Computed values

With CHGNet 0.3.0 (machine-learned potential), we obtain for the (0001) surface of corundum-type indium oxide (film 7.4 angstroms in thickness) a γ_surf of 0.8 J/m².
With RPBE, we obtain for NiCoFe2B4 (Pm) an average DOS within approximately ±0.4 eV of the Fermi level of 0.543 states/eV per atom, a spin polarisation near the Fermi level of -41.11 % and a maximum local spin moment of 0.824 Bohr magnetons.
Calculations on CsCl-type ruthenium aluminide with DFT-PBEsol yield an average DOS within approximately ±0.4 eV of the Fermi level of 0.731 states/eV per atom.
With DFT-PBEsol, we obtain for Ta at the Zr position in VZrF6 (I4/mmm) (1 out of 4) a lattice parameter along the a axis of 5.698 Å, a c-axis length of 8.038 Å, an average nearest-neighbor distance at the 6-coordinate dopant site of 1.993 Å and a relative change in mean atomic volume of -0.759 %.